Calculated properties

α-cristobalite SiO2(101) slab with 4.9 single Si–OH groups per square nanometer of surface, reaction O-Zr(NEtMe)3* → O-ZrH(NEtMe)2* + MeN=CHMe (β-hydride elimination; following O-H* + Zr(NEtMe)4 → O-Zr(NEtMe)3* + HNEtMe; the grafted Zr is bonded to one O and one OH of the surface), cell area 1.63 nm² by r2SCAN+rVV10 -> zero-point vibrational energy correction to the activation barrier -0.13 eV, zero-point energy correction to ΔE, products separated -0.20 eV